Computed values

formula & symmetry & functional & result \\
\hline
hexagonal Mg$_{4}$Se$_{3}$S & No. 194 & HSE06 with spin-orbit coupling where it matters, over all directions & electron effective mass 0.34 m₀ \\
hexagonal TiCu$_{2}$ & No. 191 & optB86b-vdW & formation energy from the elements -0.12 eV per atom \\